{"formula": "Mo(CH₂CHCHCH₂)₃* dissociation to Mo(CH₂CHCHCH₂)₂(CH₂CHCCH₂)* + H* on O/Mo(110) with 11.4 O atoms/nm²", "case": "surface cell area 1.75 nm²", "xc": "rev-vdW-DF2", "remark": "this method missed its lab check on clean surfaces' barriers; the layer has a lower arrangement that the search missed; the barrier may be far too high, as the path may not begin at the reactant's lowest pose; the layer rearranges into a higher form than its reference, and a lower one may exist; the clean surface was searched harder than the layer; it binds differently on the clean surface", "energy of the transition state less that on the clean surface, both relative to the gas [eV]": 5.08}
{"formula": "the reaction TiBr4* → TiBr3* + Br* on Al-terminated Al3Ti(110) precovered with 17.1 Al per nm²", "case": "1.4 nm² cell", "xc": "r2SCAN+rVV10//rev-vdW-DF2", "remark": "the same calculation in rev-vdW-DF2 missed its lab check on clean surfaces' barriers; DFT didn't follow the whole path; it binds differently on the clean surface; the clean surface's value is doubtful", "energy of the transition state less that on the clean surface, both relative to the gas [eV]": 1.63}
{"formula": "dissociation step SiH₃CH₃(a) → CH₃(a) + SiH₃(a) on the Si-terminated TaSi₂(101̄2) slab with extra Si preadsorbed at an areal density of 11.8 nm⁻²", "case": "surface cell area 1.53 nm²", "xc": "r2SCAN+rVV10//rev-vdW-DF2", "remark": "the same calculation in rev-vdW-DF2 missed its lab check on clean surfaces' barriers; the clean surface's value is doubtful", "energy of the transition state less that on the clean surface, both relative to the gas [eV]": 0.86}
{"formula": "SiCl₄* → SiCl₃* + Cl* over Ni/Si-terminated NiSi(111) carrying 1.9 dmap/nm²", "case": "1.54 nm² cell, dmap: 1-dimethylamino-2-propoxide", "xc": "r2SCAN+rVV10//rev-vdW-DF2", "remark": "the same calculation in rev-vdW-DF2 missed its lab check on clean surfaces' barriers; the layer has a lower arrangement that the search missed; DFT didn't follow the whole path; the clean surface's cell may differ in width", "energy of the transition state less that on the clean surface, both relative to the gas [eV]": -0.35}
{"formula": "reaction Si₂Cl₆* → 2 SiCl₃* on Si-terminated CoSi₂(111) precovered with 1.8 PF₃ per nm²", "case": "surface cell area 1.12 nm²", "xc": "RPBE//rev-vdW-DF2", "remark": "a lower path, on which other bonds change too, may exist; only an estimate, as no saddle converged; the clean surface's value is doubtful", "energy of the transition state less that on the clean surface, both relative to the gas [eV]": 1.14}
{"formula": "the reaction Ir(MeCp)(chd)* → Ir(MeCp)* + chd* on Ir(211) precovered with 7.7 O per nm²", "case": "1.82 nm² cell, chd: 1,3-cyclohexadiene", "xc": "RPBE//rev-vdW-DF2", "remark": "the barrier may be far too high, as the path may not begin at the reactant's lowest pose; DFT didn't follow the whole path; it binds differently on the clean surface; the clean surface's value is doubtful; the top lies below the separated reactants or products", "energy of the transition state less that on the clean surface, both relative to the gas [eV]": 1.83}
{"formula": "the reaction Rh(MeCp)(chd)* → Rh(cyclo[C(CH2)CHCHCHCH])(chd)* + H* on Rh(111) precovered with 1.3 (MeCp) per nm²", "case": "1.57 nm² cell, chd: 1,3-cyclohexadiene", "xc": "RPBE//rev-vdW-DF2", "energy of the transition state less that on the clean surface, both relative to the gas [eV]": 0.45}
{"formula": "reaction Ni(CH2CHCH2)(Cp)* → Ni(cyclo[CCHCHCHCH])(CH2CHCH2)* + H* on Ni-terminated δ-Ni2Si(100) (axes b < a < c) precovered with 1.9 CH2CHCH2 per nm²", "case": "surface cell area 1.05 nm²", "xc": "rev-vdW-DF2", "remark": "this method missed its lab check on clean surfaces' barriers; the barrier may be too high, as the path starts above the reactants' lowest state; it binds differently on the clean surface", "energy of the transition state less that on the clean surface, both relative to the gas [eV]": 1.02}
{"formula": "reaction Si2H6* → SiH3SiH2* + H* on Si-terminated MnP-type RhSi(011) (axes b < a < c) precovered with 4.4 CH2CHCH2 per nm²", "case": "surface cell area 1.58 nm²", "xc": "rev-vdW-DF2", "remark": "this method missed its lab check on clean surfaces' barriers; the barrier may be too high, as the path starts above the reactants' lowest state; the layer rearranges into a higher form than its reference, and a lower one may exist; the clean surface was searched harder than the layer; the saddle is mainly another motion than the bond's breaking; it binds differently on the clean surface", "energy of the transition state less that on the clean surface, both relative to the gas [eV]": 1.60}
{"formula": "the reaction AlH(CH3)2* → AlH(CH3)* + CH3* on Al/Ir-terminated IrAl(110) precovered with 3.9 Al per nm²", "case": "1.02 nm² cell", "xc": "RPBE//rev-vdW-DF2", "remark": "the clean surface was searched harder than the layer; the saddle is mainly another motion than the bond's breaking", "energy of the transition state less that on the clean surface, both relative to the gas [eV]": 0.96}
{"formula": "reaction NiCp(NO)* → Ni(Cp)* + NO* on Si-terminated NiSi2(111) precovered with 5.2 CH3 per nm²", "case": "surface cell area 1.15 nm²", "xc": "optB88-vdW//rev-vdW-DF2", "remark": "the same calculation in rev-vdW-DF2 missed its lab check on clean surfaces' barriers; it binds differently on the clean surface", "energy of the transition state less that on the clean surface, both relative to the gas [eV]": 0.55}
{"formula": "Al(CH₃CH(CH₂)CH₃)3* → Al(CH₃CH(CH₂)CH₃)2* + CH₃CH(CH₂)CH₃* on Al/Ni-terminated NiAl(110) with 1.8 PF₃ nm⁻² preadsorbed", "case": "surface cell area 1.64 nm²", "xc": "rev-vdW-DF2", "remark": "this method missed its lab check on clean surfaces' barriers; the saddle has no imaginary mode on a rigid slab; the clean surface's value is doubtful", "energy of the transition state less that on the clean surface, both relative to the gas [eV]": -0.08}
{"formula": "the reaction SiH3N(CH3)2* → N(CH3)2* + SiH3* on Si-terminated C54-TiSi2(111) precovered with 8.8 Si per nm²", "case": "1.36 nm² cell", "xc": "RPBE//rev-vdW-DF2", "remark": "it binds differently on the clean surface; the clean surface's value is doubtful", "energy of the transition state less that on the clean surface, both relative to the gas [eV]": 0.51}
{"formula": "CH₃CH(CH₃)OH(ads) → CH₃CH(CH₂)OH(ads) + H(ads) on Ru(0001) with 1.3 nm⁻² of preadsorbed hexafluoroacetylacetonate", "case": "1.59 nm² cell, hfac: hexafluoroacetylacetonate", "xc": "r2SCAN+rVV10//rev-vdW-DF2", "remark": "the same calculation in rev-vdW-DF2 missed its lab check on clean surfaces' barriers; the clean surface's cell may differ in width", "energy of the transition state less that on the clean surface, both relative to the gas [eV]": -0.44}
{"formula": "reaction Co(iPr-amd)2* → Co(CH3CH(CH2)NC(CH3)NCH(CH3)CH3)(iPr-amd)* + H* on Co/Si-terminated CoSi(100) precovered with 20.5 Co per nm²", "case": "1.56 nm² cell, iPr-amd: N,N'-diisopropylacetamidinate", "xc": "rev-vdW-DF2", "remark": "this method missed its lab check on clean surfaces' barriers; the clean surface was searched harder than the layer", "energy of the transition state less that on the clean surface, both relative to the gas [eV]": -0.48}
{"formula": "reaction Cu(P(CH3)3)(Cp)* → Cu(cyclo[CCHCHCHCH])(P(CH3)3)* + H* on Al-terminated θ-CuAl2(001) precovered with 6.6 CH3 per nm²", "case": "surface cell area 1.83 nm²", "xc": "r2SCAN+rVV10//rev-vdW-DF2", "remark": "the same calculation in rev-vdW-DF2 missed its lab check on clean surfaces' barriers; the layer rearranges into a higher form than its reference, and a lower one may exist; it binds differently on the clean surface", "energy of the transition state less that on the clean surface, both relative to the gas [eV]": 1.38}